A Ga atom (bonded to 4 O; 3.95 Å from the defect) at an O vacancy holding one H (charge +1; as H on metal; the missing O was bonded to 2 Ga and 1 Zn; nearest metals Ga at 1.7 Å, Zn at 2.2 Å, Ga at 2.2 Å, Zn at 2.8 Å and Ga at 3.2 Å) in amorphous 2:3:1 indium-gallium-zinc oxide was studied in r²SCAN (remark: not checked against measurements; a learned potential made the glass; includes a lasting rearrangement of the glass; without the cell's charged background, about 0.2 eV higher per unit of positive charge; with the core hole its sign may differ), where its ΔE_B(Ga 1s, initial state) with respect to the pristine-film Ga average equals -0.32 eV and its initial-state Ga 1s core-level shift (CLS) from the same atom's binding energy in the pristine structure equals 0.26 eV. Within r²SCAN, a Ga atom (bonded to 4 O; 3.61 Å from the defect) at an O vacancy holding one H (charge +1; as H on metal; the missing O was bonded to 1 In and 2 Ga; nearest metals Ga at 2.0 Å, In at 2.1 Å, Ga at 3.0 Å, Ga at 3.1 Å and Ga at 3.6 Å) in amorphous indium gallium oxide with an atomic In:Ga ratio of 1:5 (remark: not checked against measurements; a learned potential made the glass; without the cell's charged background, about 0.2 eV higher per unit of positive charge; with the core hole its sign may differ) is found to have a ΔE_B(Ga 1s, initial state) with respect to the pristine-film Ga average of 0.12 eV and an initial-state Ga 1s core-level shift (CLS) from the same atom's binding energy in the pristine structure of -0.24 eV.